Calculated properties

According to DD-PBE0 on HSE06 geometries, nitrogen-site oxygen next to a nitrogen-site vacancy in c-BN (charge +1, spin 1/2, about Cs symmetry, nucleus: B with 4 N at 1.55 to 1.57 Å, 2.61 Å from the atom with the most spin, mean of 2 alike) (remark: this charge is never the stable one) has an isotropic ¹¹B hyperfine coupling constant of 5.59 MHz, an axial part b of the boron-11 hyperfine tensor (where A∥ = a + 2b) of 0.67 MHz, a boron-11 quadrupole coupling constant (QCC) of -0.14 MHz and a spin-up minus spin-down electron count in the atom's Voronoi cell of 0.004 electrons.